Simulation summary

* cubic antiperovskite AsBa3N: r2SCAN+rVV10 electron density of states mass 0.53 m_e, effective density of conduction states at 300 K 9.6e+18 per cm³, distance to the next conduction band 0.00 eV, hole mass 0.57 m_e, hole density of states mass 1.3 m_e, effective density of valence states at 300 K 3.6e+19 per cm³
* C8H24Cl2CuN4O8 in P-1, #2: r2SCAN+rVV10 electron density of states mass 10 m_e, effective density of conduction states at 300 K 7.9e+20 per cm³, distance to the next conduction band of its spin 3.05 eV, distance to the conduction bottom of the other spin 3.09 eV, hole mass 25 m_e, hole density of states mass 9.4 m_e